| formula | system | theory | remark | binding energy (positive if bound) relative to 2 separate atoms of interstitial H 6.9 Å into the amorphous InGaZn4O7 (Fermi level at the VBM of amorphous InGaZn4O7) [eV] | binding energy (positive if bound) relative to 2 separate atoms of interstitial H 6.9 Å into the amorphous InGaZn4O7 (Fermi level at mid-gap of amorphous InGaZn4O7) [eV] |
|---|---|---|---|---|---|
| O vacancy decorated with 2 H atoms near the amorphous Al2O3/amorphous InGaZn4O7 interface | at a depth of 2.2 Å in amorphous InGaZn4O7 from interface 1 | HSE | one site in one model; a lower structure may be missing; the passivant doesn't stay bonded at the defect; includes a wider rearrangement of the stack; not checked against measurements | -1.32 | -1.32 |